PBEsol predicts that YGaAl2N4 (P2/m) has a directional harmonic mean hole mass ⟨1/m_h*⟩⁻¹ of 0.511 m0.
PBEsol predicts that Ge3Si3N8 (P3) (remark: doubtful) has a directional harmonic mean hole mass ⟨1/m_h*⟩⁻¹ of 1.397 m0.